Computed values

According to PBE, Mo5RuAl2 in P-4m2, #115 (+1.6% equibiaxial strain in (110), other strain components zero) (remark: doubtful) has a density of states within about 0.2 eV of the Fermi energy of 0.610 states/eV per atom.
At the PBE+D3(BJ) level, ordered In1.5Al0.5O3 in R3, #146 ((0001) biaxial strain, ε = -3.6%) shows a calculated band gap of 1.7 eV.